First-principles data

- BaSrFe2O6 [P4/mmm], neutral O vacancy, O-rich: r2SCAN+U E$_{form}$ 0.2 eV
- La3 Sb1 Se3 [Cc], neutral selenium monovacancy, Se-rich: r2SCAN+rVV10 E$_{form}$ 4.3 eV